formula; space group; case; functional; remark; result
IrAl; No. 221; random substitution of iridium by tungsten, defect-to-lattice-site ratio 6.1:100, corresponding to 12% of the iridium positions; DFT (PBEsol); -; "atomic RMSD from ideal lattice sites 0.07 angstrom; max. principal strain vs. ideal crystal of equal volume, any cell, ±2 % points 0.4 %"
RuAl; Pm-3m; randomly placed Ar atoms on Ru sites, 6.1 per 100 lattice sites, or 12% of the Ru sites; DFT (PBEsol); many defects may have changed form on relaxing; "atomic RMSD from ideal lattice sites 0.22 angstrom; max. principal strain vs. ideal crystal of equal volume, any cell, ±2 % points 1.6 %"
cobalt disilicide; No. 225; random substitution of cobalt by iridium, defect-to-lattice-site ratio 12.1:100, corresponding to 36% of the cobalt positions; DFT (PBEsol); a cell changed shape, which a film might not allow; "atomic RMSD from ideal lattice sites 0.18 angstrom; max. principal strain vs. ideal crystal of equal volume, any cell, ±2 % points 3.3 %"
NiAl; Pm-3m; randomly placed F atoms on Ni sites, 6.1 per 100 lattice sites, or 12% of the Ni sites; DFT (PBEsol); many defects may have changed form on relaxing; "atomic RMSD from ideal lattice sites 0.25 angstrom; max. principal strain vs. ideal crystal of equal volume, any cell, ±2 % points 0.5 %"
ruthenium; No. 194; random substitution of ruthenium by vanadium, 12.0 for every 100 atomic sites of the perfect crystal; DFT (PBEsol); -; "atomic RMSD from ideal lattice sites 0.03 angstrom; max. principal strain vs. ideal crystal of equal volume, any cell, ±2 % points 0.3 %"
copper dialuminide; No. 140; fluorine atoms inserted at random interstitial positions, 2.9 for every 100 atomic sites of the perfect crystal; DFT (PBEsol); -; "atomic RMSD from ideal lattice sites 0.12 angstrom; max. principal strain vs. ideal crystal of equal volume, any cell, ±2 % points 1.6 %; mean number of aluminum neighbours around an interstitial 2"
iridium; No. 225; random substitution of iridium by antimony, 2.9 for every 100 atomic sites of the perfect crystal; DFT (PBEsol); -; "atomic RMSD from ideal lattice sites 0.03 angstrom; max. principal strain vs. ideal crystal of equal volume, any cell, ±2 % points 0.1 %"
Ta; Im-3m; randomly placed Pd atoms on Ta sites, 12.0 per 100 lattice sites; DFT (PBEsol); -; "atomic RMSD from ideal lattice sites 0.05 angstrom; max. principal strain vs. ideal crystal of equal volume, any cell, ±2 % points 0.6 %"
titanium trialuminide; No. 139; anti-site disordering, D022 structure, Bragg-Williams order parameter 0.50 (1 = perfect order, 0 = random), initialized ferromagnetically; DFT (PBEsol); "a cell changed shape, which a film might not allow; relaxed without spin"; "atomic RMSD from ideal lattice sites 0.08 angstrom; max. principal strain vs. ideal crystal of equal volume, any cell, ±2 % points 5.5 %"
ZrN; Fm-3m; randomly placed B atoms on N sites, 12.0 per 100 lattice sites, or 24% of the N sites; DFT (PBEsol); -; "atomic RMSD from ideal lattice sites 0.04 angstrom; max. principal strain vs. ideal crystal of equal volume, any cell, ±2 % points 0.1 %"
trinickel aluminide; No. 221; oxygen atoms inserted at random interstitial positions, c = 2.9/100 per lattice site, FM starting guess; DFT (PBEsol); -; "atomic RMSD from ideal lattice sites 0.07 angstrom; max. principal strain vs. ideal crystal of equal volume, any cell, ±2 % points 0.1 %; mean number of aluminum neighbours around an interstitial 2; mean number of nickel neighbours around an interstitial 4"
molybdenum; No. 229; random substitution of molybdenum by gallium, 3.0 for every 100 atomic sites of the perfect crystal; DFT (PBEsol); -; "atomic RMSD from ideal lattice sites 0.02 angstrom; max. principal strain vs. ideal crystal of equal volume, any cell, ±2 % points 0.1 %"